Within ωB97M-V/SMD//B3LYP-D4, the splitting of Ge(OH)₃-OSiH₃ (model cluster for the oxide of SiGe) at its Ge–O bond with HF₂⁻ as the etchant in aqueous medium (no explicit water beyond the model, etchant concentration 1 mol·L⁻¹, associative mechanism) (remark: this method missed its lab check; with so few waters the barrier may be far off) is found to have a Gibbs energy barrier at 25 °C (largest rise from the reactants or any minimum reached first) of 29.9 kJ/mol, a log10 of the Eyring rate per bond in s⁻¹ (25 °C, 1 mol/L of etchant) of 7.6 and a log10 of the second-order Eyring rate constant per bond in L mol⁻¹ s⁻¹ (25 °C, dilute limit) of 9.0.
Within r²SCAN ΔSCF, substitutional oxygen on the phosphorus site neighboring substitutional oxygen on the phosphorus site (O(P)–O(P)) in GaP (charge +2, atom: Ga with 2 O at 1.98 Å and 2 P at 2.43 Å, 2.0 Å from the defect) (remark: such values missed their lab check, which had only other elements; one k-point can split like atoms by about 0.3 eV) is found to have a core-level Ga 2p binding-energy shift (relative to the perfect crystal) of 1.29 eV, an initial-state part of the Ga 2p shift (relative to the perfect crystal) of 0.87 eV and a final-state (screening) part of the Ga 2p shift (relative to the perfect crystal) of 0.42 eV.